Simulation summary

PET-OMAD-S (machine-learned potential) gives Ag8B3C (space group Pm-3m, cubic) a formation energy of 0.90 eV per atom. DFT (r2SCAN) predicts that Ti3ZrHf2N6 (space group C2/m, monoclinic) (uniaxially strained by +0.8% along [100]) has a lowest optical phonon at the zone centre (negative if imaginary) of 71.59 cm⁻¹. DFT-PBEsol gives GaAlTe3 (space group Cc, monoclinic) (under biaxial strain of +2% in the (100) plane, other dimensions fixed) a lowest optical phonon at the zone centre (negative if imaginary) of 28.73 cm⁻¹. DFT-PBEsol gives MgTiAuLi (space group F-43m) a mean electron effective mass of 0.97 electron masses.